Computed values

| Formula | Space group | System | Method | Remark | Result |
|---|---|---|---|---|---|
| tantalum impurity at the CSL Σ3 (112)[1-10] symmetric tilt boundary in face-centred cubic iridium | - | Ir substitutional site, 0.5 Å off the boundary plane, 1 solute/0.72 nm² | r2SCAN | this method missed its lab check | segregation energy relative to a substitutional site in bulk Ir (negative = favorable segregation) 0.30 eV |
| wurtzite GaN | #186 | In-Zn pair (In_Ga–Zn_Ga), charge 0, spin 1/2, about Cs symmetry, nucleus: Zn with 4 N at 1.98 to 2.13 Å, part of the defect, 2.13 Å from the atom with the most spin | DD-PBE0 on HSE06 geometries | - | ⁶⁷Zn quadrupolar coupling constant CQ 35.9 MHz; Voronoi spin population of the atom 0.040 electrons |